Computed values

diamond-cubic germanium, Co substitutional (Co_Ge), at the measured lattice, charge -2, spin 3/2, about Td symmetry, nucleus: Ge with 4 Ge at 2.45 to 2.46 Å, 8.01 Å from the atom with the most spin, mean of 12 alike
functional: PBEsol on HSE06 geometries
remark: the isotropic part lacks core polarization
isotropic ⁷³Ge hyperfine coupling a: -2.28 MHz
axial ⁷³Ge hyperfine coupling b (A∥ = a + 2b): -0.14 MHz

alpha-quartz germanium oxide, complex formed by F substituting for O and a Ge vacancy (F_O–V_Ge), charge 0, spin 1/2, about C1 symmetry, nucleus: Ge with 4 O at 1.74 to 1.77 Å, 1.77 Å from the atom with the most spin
functional: r2SCAN on HSE06 geometries
remark: the isotropic part lacks core polarization
isotropic ⁷³Ge hyperfine coupling a: 26.1 MHz
axial ⁷³Ge hyperfine coupling b (A∥ = a + 2b): -0.59 MHz